Computed values

Within r2SCAN meta-GGA, the (0001) V10Si6C surface (space group P-31m) (a half-occupied layer of V termination above V3Si3) is found to have an outer atoms move out from slab middle (V) of -0.04 Å.
Within r2SCAN meta-GGA, the (110) Zr3Ge surface (space group P4_2/n) (2 Zr termination above ZrGe) is found to have an outer atoms move out from slab middle (Zr) of -0.27 Å.
Within r2SCAN meta-GGA, the (10-11) Li13Sn5 surface (space group P-3m1) (a half-occupied layer of Sn termination above Li, Li, Li, Li, Sn, Li, Li and Sn) is found to have an outer atoms move out from slab middle (Sn) of -0.29 Å.
Within r2SCAN+rVV10, the (001) AuTe2Cl surface (space group Cmcm) (Te termination above AuCl) is found to have an outer atoms move out from slab middle (Te) of -0.14 Å.